First-principles data

FeCo$_{4}$Ni$_{4}$ (001) surface (I4/mmm), 3.5 Å film by r2SCAN+rVV10 (remark: doubtful) → density of states within about 0.2 eV of the Fermi level 0.746 states/eV per atom, spin polarisation near the Fermi level -81.70 %
Sr₂ScRuO₆ (R-3, rhombohedral), neutral vacant O site, 30-site supercell, all Δμ = 0 relative to the elemental phases by DFT (PBEsol) (remark: not the ground state) → formation energy 3.71 eV
MgMo2Si2 (P4/mbm), neutral O interstitial, 30-atom cell, from the pure elements by DFT (PBEsol) → formation energy -1.19 eV
LaPbSbO$_{6}$ (11-20) surface (P312), 8.2 Å film by HISS (remark: doubtful: it includes the strain energy of another functional's geometry) → surface energy 1.26 J/m2
Pd$_{5}$Se$_{4}$ (P2$_{1}$/c), S substitutional on Se (SSe) (site 1 of 2), 1 in 16 by DFT (r2SCAN) → density of states within about 0.4 eV of the Fermi level 0.434 states/eV per atom
TaNbIn (100) surface (I4mm), 3.5 Å film by N12 → density of states within about 0.2 eV of the Fermi level 1.592 states/eV per atom
Cd$_{2}$Hg$_{3}$S$_{3}$Se$_{2}$ (Imm2) by DFT (r2SCAN) → lattice constant a 4.255 Å, lattice constant b 4.258 Å, lattice constant c 29.94 Å
MgCd4Se5 (Cm) by hybrid DFT (HSE06) → computed band gap 1.83 eV
La$_{12}$Ag$_{2}$AuZn$_{6}$Al$_{3}$ (C2/m) by hybrid DFT (HSE06) (remark: doubtful: it includes the strain energy of another functional's geometry) → energy of mixing from La4AgZn2Al and La4AuZn2Al in the C2/m structure -1.157 meV/atom
PdZnF$_{6}$ (11-20) surface (R-3), 10.0 Å film by HISS → computed smallest direct gap 3.928 eV
V$_{2}$Ni$_{13}$ (010) surface (P-1), 11.4 Å film by HISS → work function 4.50 eV
Cs$_{2}$Tl$_{3}$Br$_{5}$ (C2/m) by optB88-vdW (remark: doubtful: it includes the strain energy of another functional's geometry) → formation energy -1.58 eV/atom